Compound, Symmetry, Case, Theory, Remark, Result
V4Au2C3, P-6m2, (0001) surface, r²SCAN, -, adsorption energy of the undissociated H2O molecule with the r²SCAN meta-GGA -0.24 eV
AlB2-type lutetium diboride (0001) surface, No. 191, -, r²SCAN, -, surface energy γ 3.19 J/m2
Hf11Nb5N16 (hafnium niobium nitride), No. 187, -, r²SCAN, -, mass density 12.16 g/cc; energy above the lowest-energy combination of other phases 73 meV atom⁻¹; cohesive energy 7.29 eV atom⁻¹; DOS at the Fermi level 0.39 per eV per atom
intermetallic LuCoAl, No. 62, -, r²SCAN, -, "largest atomic magnetic moment 0.78 μB; magnetisation μ0M 0.00 T; abs(P(EF)) 0.00 %; lowest energy among non-FM spin configurations, referenced to FM -14 meV per magnetic atom"
barium cyanamide (BaCN2), No. 140, -, HSE, -, theoretical band-gap energy 3.83 eV
HfSn4O10 (hafnium tin oxide), No. 65, -, r²SCAN, -, theoretical band-gap energy 2.03 eV
intermetallic TiCoRu2Al2, No. 156, -, r²SCAN, the magnetic order is undecided, "largest atomic magnetic moment 0.44 μB; magnetisation μ0M 0.00 T; abs(P(EF)) 0.00 %; lowest energy among non-FM spin configurations, referenced to FM -3 meV per magnetic atom"
Th3Pd3Sb4 (thorium palladium antimonide), No. 220, -, r²SCAN, -, E_f -1.15 eV atom⁻¹
LiAl7As6S2, No. 26, -, r2SCAN+rVV10, -, E_f -0.80 eV atom⁻¹
Sr2IrO5 (strontium iridium oxide), No. 146, -, r²SCAN, -, compression modulus 89 GPa
Zn2Ge2AsP3, No. 5, -, r²SCAN, -, mass density 4.49 g/cc; energy above the lowest-energy combination of other phases 3 meV atom⁻¹; cohesive energy 3.23 eV atom⁻¹
intermetallic Ti5Al3Bi, No. 139, -, r²SCAN, -, rigidity modulus 44 GPa; Young modulus 115 GPa
CsLi17VSb5S24, No. 1, -, r2SCAN+rVV10, -, magnetic moment 0.00 μ_B/atom
RuTeS, P213, -, r2SCAN+rVV10, -, magnetic moment 0.00 μ_B/atom
KHf2Ta3N6 (potassium hafnium tantalum nitride), No. 187, -, r²SCAN, -, compression modulus 223 GPa
LaIr3B (lanthanum iridium boride), No. 8, -, r²SCAN, -, E_f -0.69 eV atom⁻¹